Task: estimate the DFT-PBE result for tetragonal As2Ga3P (space group I-4m2, #119).
Answer: formation energy from the elements -0.37 eV per atom

Task: estimate the PBE+rVV10L result for orthorhombic PbSiZr2 (space group Pmn21, #31).
Answer: atomic volume 21.3 Å^3/atom

Q: What does DFT (LDA) give for tetragonal BiILaNa (space group P4/mmm, #123) (remark: doubtful)?
A: The elastic modulus C44 is 11.01 GPa, the Poisson's ratio (Voigt–Reuss–Hill average) is 0.302, the longitudinal wave velocity of the polycrystalline aggregate is 3.160 km s⁻¹, the shear sound speed (polycrystalline) is 1.684 km s⁻¹ and the elastic Debye temperature θD is 174.0 K.

Q: What does DFT-PBEsol give for Ge3Si2C3 (space group Pm) (+2.4% biaxial strain in the (100) plane) (remark: doubtful)?
A: The strain energy per atom is 10.73 meV atom⁻¹.

Task: estimate the DFT-PBEsol result for hexagonal Au2S6TeV3 (space group P-62m, #189).
Answer: formation energy from the elements -0.79 eV per atom

Task: estimate the DFT-PBE result for a freestanding sheet of SeTeW (uniaxial ε = +6% along the shortest lattice translation).
Answer: calculated Eg 0.00 eV

Task: estimate the GW (G₀W₀@PBE) result for tetragonal ClFSr (space group P4/nmm, #129).
Answer: calculated Eg 8.77 eV

Q: What does PET-MAD-S 1.6 (machine-learned potential) give for tetragonal C2GeLu6Zn (space group P4/mmm, #123)?
A: The lowest zone-centre optic mode frequency (negative when imaginary) is 57.60 cm-1.

Task: estimate the DFT (LDA) result for GeBiSb3Te7 (space group P3m1) (+3% biaxial strain in the (0001) plane, other dimensions held).
Answer: calculated Eg 0.16 eV

Q: What does AM05 give for PbAl2TiO6 (space group I-42m)?
A: The calculated smallest valence-to-conduction band gap at the same k-point is 1.523 eV.

Q: What does DFT-PBEsol give for monoclinic Al4N6ScY (space group Cm, #8)?
A: The hole effective mass (harmonic mean over directions) is 1.475 mₑ.

Q: What does DFT (LDA) give for tetragonal SiTeZr (space group P4/nmm, #129)?
A: The lowest zone-centre optic mode frequency (negative when imaginary) is 88.66 cm-1.